formula & space group & system & method & total (electronic + ionic) dielectric constant \\
\hline
Ga2AlN3 & Immm & -2% uniaxial strain along [100] & DFT-PBEsol & 36.9 \\